Simulation summary

With DFT (r2SCAN), we obtain for Ga5V2 in P4/mbm an interband ε2 (3 eV) of 20 and an interband ε2 (5 eV) of 14. With DFT (r2SCAN), we obtain for GaPt4Si3 in Pm an interband ε2 (3 eV) of 19 and an interband ε2 (5 eV) of 11. With r2SCAN+rVV10, we obtain for Zn2SrSb2 in P-3m1 an interband ε2 (0.5 eV) of 0.68, an interband ε2 (0.75 eV) of 0.63, an interband ε2 (1 eV) of 0.65, an interband ε2 (1.25 eV) of 1.8, an interband ε2 (1.5 eV) of 3.2 and an interband ε2 (2 eV) of 7.6. Calculations on NbTa2 in I4/mmm with DFT (r2SCAN) yield an interband ε2 (0.5 eV) of 27, an interband ε2 (0.75 eV) of 9.3, an interband ε2 (1 eV) of 7.4, an interband ε2 (1.25 eV) of 8.5, an interband ε2 (1.5 eV) of 8.6 and an interband ε2 (2 eV) of 8.0. With DFT (r2SCAN), we obtain for Ga8Rh3Sc3 in Immm an interband ε2 (0.5 eV) of 67, an interband ε2 (0.75 eV) of 50, an interband ε2 (1 eV) of 38, an interband ε2 (1.25 eV) of 24, an interband ε2 (1.5 eV) of 25 and an interband ε2 (2 eV) of 21. Calculations on Y6As2PS3 in C2/m with DFT (r2SCAN) yield an interband ε2 (0.5 eV) of 11, an interband ε2 (0.75 eV) of 3.4, an interband ε2 (1 eV) of 1.5, an interband ε2 (1.25 eV) of 0.75, an interband ε2 (1.5 eV) of 0.47 and an interband ε2 (2 eV) of 0.59. Calculations on Cu2CeSi2 in I4/mmm with DFT (r2SCAN) yield an interband ε2 (3 eV) of 13 and an interband ε2 (5 eV) of 11. Calculations on TaEu3As3O in Pnma with r2SCAN+rVV10 yield an interband ε2 (3 eV) of 7.7 and an interband ε2 (5 eV) of 5.6. Calculations on Mg7In in I4/mmm with DFT (r2SCAN) yield an interband ε2 (3 eV) of 3.4 and an interband ε2 (5 eV) of 0.71. With DFT (r2SCAN), we obtain for Ta4W in I4/m an interband ε2 (3 eV) of 17 and an interband ε2 (5 eV) of 16. Calculations on AlPd2Ba in Pmmn with DFT (r2SCAN) yield an interband ε2 (3 eV) of 7.6 and an interband ε2 (5 eV) of 3.7. With DFT (r2SCAN), we obtain for Sr2Mg5Ga3 in P-4m2 an interband ε2 (0.5 eV) of 36, an interband ε2 (0.75 eV) of 26, an interband ε2 (1 eV) of 25, an interband ε2 (1.25 eV) of 16, an interband ε2 (1.5 eV) of 26 and an interband ε2 (2 eV) of 23. Calculations on GaZnSr2 in Fm-3m with DFT (r2SCAN) yield an interband ε2 (0.5 eV) of 29, an interband ε2 (0.75 eV) of 29, an interband ε2 (1 eV) of 18, an interband ε2 (1.25 eV) of 18, an interband ε2 (1.5 eV) of 16 and an interband ε2 (2 eV) of 14. With DFT (r2SCAN), we obtain for Al4CoSc2Ge2 in I4/mmm an interband ε2 (3 eV) of 17 and an interband ε2 (5 eV) of 15. With DFT (r2SCAN), we obtain for Ni3La2Si2 in C2/m an interband ε2 (3 eV) of 11 and an interband ε2 (5 eV) of 7.4. Calculations on Ca2InGa6 in P-3m1 with DFT (r2SCAN) yield an interband ε2 (0.5 eV) of 132, an interband ε2 (0.75 eV) of 86, an interband ε2 (1 eV) of 53, an interband ε2 (1.25 eV) of 34, an interband ε2 (1.5 eV) of 33 and an interband ε2 (2 eV) of 26.